Formula; Symmetry; Method; Lattice constant a [Å]; Lattice constant c [Å]; Density [g/cm³]; Mean distance to the nearest neighbour [Å]
rhombohedral TlIF₆; R3̄m; GGA-PBEsol; 5.699; 16.04; 4.917; 2.154